Computed values

an extra Ir atom in amorphous AlN (Fermi level at mid-gap) was studied in r2SCAN (remark: not checked against measurements; a learned potential made the glass), where its energetically favored charge state equals 0.00 e. Within DD-PBE0 on r2SCAN geometries, Ag_i in amorphous HfO2 (Fermi level at mid-gap) (remark: not checked against measurements; a learned potential made the glass) is found to have an energetically favored charge state of 1 e. Co_i in amorphous Ta3N5 (Fermi level at mid-gap) was studied in DD-PBE0 on r2SCAN geometries (remark: not checked against measurements; a learned potential made the glass), where its energetically favored charge state equals 2 e. Interstitial Zn at the Ga core of the perfect 60° dislocation in GaAs [F-43m] (Burgers vector 1/2⟨110⟩, line along ⟨110⟩, glide plane (111), core structure: glide set, with a 5/7 ring and a single period, one defect per 16.0 Å of line) was studied in HSE06 on r2SCAN geometries (remark: not checked against measurements), where its equilibrium charge state q at the dislocation core for E_F = E_VBM + E_g/2 equals 0.00 e, its most stable charge state in the bulk with the Fermi level at mid-gap equals 2 e, its 0/-2 charge-state transition energy at the dislocation core, referenced to the bulk valence band edge equals 0.77 eV and its Fermi level above the bulk VBM at which the defect in the bulk changes between charge states +2 and 0 equals 0.78 eV. Within PBEsol on r2SCAN geometries, Ag_i in amorphous Al2O3 (Fermi level at mid-gap) (remark: not checked against measurements; a learned potential made the glass) is found to have an energetically favored charge state of 1 e. Within HSE06 on r2SCAN geometries, oxygen interstitial at the Si-core Lomer edge dislocation in silicon carbide (SiC) [F-43m] (Burgers vector 1/2⟨110⟩, line along ⟨110⟩, glide plane (001), core structure: 5/7 ring, one defect per 12.3 Å of line) (remark: not checked against measurements; the crystal between the cell's cores is strongly sheared) is found to have an equilibrium charge state q at the dislocation core for E_F = E_VBM + E_g/2 of 0.00 e and a most stable charge state in the bulk with the Fermi level at mid-gap of 0.00 e. Within DD-PBE0 on r2SCAN geometries, Ir interstitial in a-SiBCN with 8% H (Fermi level at mid-gap) (remark: not checked against measurements; the glass is a bond-switching model; no lower charge was tried; the guest binds to a flaw of the glass in some cells) is found to have an energetically favored charge state of -1 e. an interstitial Ni in porous organosilicate glass (SiCOH) (methyl:Si ratio 2:3) (Fermi level at mid-gap) was studied in r2SCAN+rVV10 on r2SCAN geometries (remark: not checked against measurements; the glass is a bond-switching model; a higher charge may be more stable), where its energetically favored charge state equals 1 e. interstitial Ir in a-SiOₓ with stoichiometry parameter x = 1.75 (Fermi level at mid-gap) was studied in HSE06 on r2SCAN geometries (remark: not checked against measurements; the glass is a bond-switching model; no lower charge was tried), where its energetically favored charge state equals -1 e. sp²-bonded a-BN with one extra Sb atom (Fermi level at mid-gap) was studied in PBEsol on r2SCAN geometries (remark: not checked against measurements; the glass is a bond-switching model; the guest binds to a flaw of the glass in some cells), where its energetically favored charge state equals 0.00 e. Within HSE06 on r2SCAN geometries, Cl on S's site at the Zn core of the 30° Shockley partial in ZnS [F-43m] (Burgers vector 1/6⟨112⟩, line along ⟨110⟩, glide plane (111), core structure: glide set, unreconstructed, one defect per 15.2 Å of line) (remark: not checked against measurements) is found to have an equilibrium charge state q at the dislocation core for E_F = E_VBM + E_g/2 of 1 e and a most stable charge state in the bulk with the Fermi level at mid-gap of 1 e. Within HSE06 on r2SCAN geometries, Ga_i in amorphous Ga2O3 (Fermi level at mid-gap) (remark: not checked against measurements; a learned potential made the glass) is found to have an energetically favored charge state of 3 e. an extra La atom in amorphous SiO2 of ordinary density, built by bond switching (Fermi level at mid-gap) was studied in r2SCAN+rVV10 on r2SCAN geometries (remark: not checked against measurements; the glass is a bond-switching model), where its energetically favored charge state equals 1 e. Within HSE06 on r2SCAN geometries, N replacing Ge at the 90° Lomer dislocation in germanium (Ge) [Fd-3m] (Burgers vector 1/2⟨110⟩, line along ⟨110⟩, glide plane (001), core structure: 5/7 ring, one defect per 16.1 Å of line) (remark: not checked against measurements; an electronic state is unsure; the crystal between the cell's cores is strongly sheared) is found to have a thermodynamically stable defect charge state at the core, E_F at 12% of the band gap above the VBM of 1 e, a most stable charge state in the bulk with the Fermi level 12% of the way up the gap of 1 e, a Fermi level above the bulk VBM at which the defect in the bulk changes between charge states +1 and 0 of 0.34 eV and a Fermi level above the bulk VBM at which the defect in the bulk changes between charge states 0 and -1 of 0.36 eV. interstitial Y in a-SiOₓ with stoichiometry parameter x = 1.5 (Fermi level at mid-gap) was studied in r2SCAN (remark: not checked against measurements; the glass is a bond-switching model), where its energetically favored charge state equals 1 e. Interstitial O at the threading screw (c-type) dislocation in AlN [P63mc] (Burgers vector [0001], line along [0001], lowest core structure found, one defect per 10.0 Å of line) was studied in HSE06 on r2SCAN geometries (remark: not checked against measurements), where its equilibrium charge state q at the dislocation core for E_F = E_VBM + E_g/2 equals 0.00 e, its most stable charge state in the bulk with the Fermi level at mid-gap equals 0.00 e, its +2/0 charge-state transition energy at the dislocation core, referenced to the bulk valence band edge equals 2.05 eV, its 0/-2 charge-state transition energy at the dislocation core, referenced to the bulk valence band edge equals 3.53 eV, its Fermi level above the bulk VBM at which the defect in the bulk changes between charge states +3 and +2 equals 0.32 eV and its Fermi level above the bulk VBM at which the defect in the bulk changes between charge states +2 and 0 equals 1.78 eV. Fe_i in amorphous Si3N4 (Fermi level at mid-gap) was studied in r2SCAN+rVV10 on r2SCAN geometries (remark: not checked against measurements; a learned potential made the glass; the guest binds to a flaw of the glass in some cells; charge or spin leaves the guest in some cells; an electronic state is unsure), where its energetically favored charge state equals 0.00 e. an extra K atom in amorphous Sc2O3 (Fermi level at mid-gap) was studied in HSE06 on r2SCAN geometries (remark: not checked against measurements; a learned potential made the glass), where its energetically favored charge state equals 1 e. Within r2SCAN, In_i in amorphous WO3 (Fermi level at mid-gap) (remark: not checked against measurements; a learned potential made the glass) is found to have an energetically favored charge state of 3 e. Magnesium on the indium sublattice at the P-core 30° Shockley partial dislocation in indium phosphide (InP) [F-43m] (Burgers vector 1/6⟨112⟩, line along ⟨110⟩, glide plane (111), core structure: glide set, with its core atoms paired along the line, one defect per 16.7 Å of line) was studied in HSE06 on r2SCAN geometries (remark: not checked against measurements), where its equilibrium charge state q at the dislocation core for E_F = E_VBM + E_g/2 equals -1 e and its most stable charge state in the bulk with the Fermi level at mid-gap equals -1 e. Within DD-PBE0 on r2SCAN geometries, Mg_i in amorphous SrTiO3 (Fermi level at mid-gap) (remark: not checked against measurements; a learned potential made the glass) is found to have an energetically favored charge state of 2 e. Within HSE06 on r2SCAN geometries, Y interstitial in a-SiBCN with 8% H (Fermi level at mid-gap) (remark: not checked against measurements; the glass is a bond-switching model; the cell was lower at charge 0, which isn't counted; the guest binds to a flaw of the glass in some cells) is found to have an energetically favored charge state of 1 e. Within DD-PBE0 on r2SCAN geometries, interstitial Ge in OH-containing a-SiO2 at one OH group per six Si (Fermi level at mid-gap) (remark: not checked against measurements; the glass is a bond-switching model; no lower charge was tried) is found to have an energetically favored charge state of 0.00 e. Zn on Ga's site at the threading screw (c-type) dislocation in GaN [P63mc] (Burgers vector [0001], line along [0001], lowest core structure found, one defect per 10.4 Å of line) was studied in HSE06 on r2SCAN geometries (remark: not checked against measurements), where its equilibrium charge state q at the dislocation core for E_F = E_VBM + E_g/2 equals 1 e, its most stable charge state in the bulk with the Fermi level at mid-gap equals -1 e, its +1/-1 charge-state transition energy at the dislocation core, referenced to the bulk valence band edge equals 1.84 eV and its Fermi level above the bulk VBM at which the defect in the bulk changes between charge states 0 and -1 equals 0.27 eV. Sn_i in amorphous Ta3N5 (Fermi level at mid-gap) was studied in r2SCAN+rVV10 on r2SCAN geometries (remark: not checked against measurements; a learned potential made the glass), where its energetically favored charge state equals 4 e. one extra Sr atom in amorphous SiC:H containing 42% H (Fermi level at mid-gap) was studied in r2SCAN (remark: not checked against measurements; the glass is a bond-switching model; no lower charge was tried), where its energetically favored charge state equals 0.00 e. Sn_i in amorphous LaAlO3 (Fermi level at mid-gap) was studied in r2SCAN+rVV10 on r2SCAN geometries (remark: not checked against measurements; a learned potential made the glass), where its energetically favored charge state equals 2 e. interstitial Co in OH-containing a-SiO2 at one OH group per six Si (Fermi level at mid-gap) was studied in HSE06 on r2SCAN geometries (remark: not checked against measurements; the glass is a bond-switching model), where its energetically favored charge state equals 1 e. an interstitial In atom in amorphous hydrogenated silicon carbonitride, a-SiCN:H, containing 21 at.% H (Fermi level at mid-gap) was studied in r2SCAN+rVV10 on r2SCAN geometries (remark: not checked against measurements; the glass is a bond-switching model; the cell was lower at charge 0, which isn't counted; the guest binds to a flaw of the glass in some cells), where its energetically favored charge state equals 1 e. Within r2SCAN, an extra Zn atom in amorphous Na2Si2O5 (Fermi level at mid-gap) (remark: not checked against measurements; a learned potential made the glass) is found to have an energetically favored charge state of 2 e. Within PBEsol on r2SCAN geometries, an extra Ir atom in amorphous MgAl2O4 (Fermi level at mid-gap) (remark: not checked against measurements; a learned potential made the glass) is found to have an energetically favored charge state of 1 e. Interstitial Li at the 30° Shockley partial in C [Fd-3m] (Burgers vector 1/6⟨112⟩, line along ⟨110⟩, glide plane (111), core structure: glide set, with its core atoms paired along the line, one defect per 10.1 Å of line) was studied in HSE06 on r2SCAN geometries (remark: not checked against measurements), where its equilibrium charge state q at the dislocation core for E_F = E_VBM + E_g/2 equals 1 e, its most stable charge state in the bulk with the Fermi level at mid-gap equals 1 e, its +1/0 charge-state transition energy at the dislocation core, referenced to the bulk valence band edge equals 3.55 eV and its 0/-1 charge-state transition energy at the dislocation core, referenced to the bulk valence band edge equals 3.84 eV.